crystal  case  functional  energy of cleavage [J/m2]
2H-SnS2  free-standing 2D crystal, 1 layer  PBEsol+D3(BJ)  0.5